Simulation summary

HfZr3STe7 [P3m1, trigonal], (0001)-plane biaxial strain: -1.6%; rev-vdW-DF2; average volume per atom 28.3 Å^3/atom
LaCu2BiO2Se2 [Cmm2, orthorhombic], lattice fixed to that of LaCu2BiO2Te2; M05; theoretical min. direct gap 2.068 eV; 50th-percentile optical transition energy 6.206 eV
TaMo2W3Al2 [C2], -1.5% biaxial strain in the (001) plane; EAM (force field); strain energy per atom 11.39 meV/atom; direction-averaged in-plane stress σip (positive for tension) -7.344 GPa
VMnAl2 [P4/mmm, tetragonal], (001)-plane biaxial strain: -1.5%; OFR2; density of states within about 0.2 eV of the Fermi energy 0.662 states/eV per atom; ⟨vF⟩ 3.396 10⁵ m/s; spin polarization near the Fermi level -3.15 %; highest spin moment of any atom 2.562 μ_B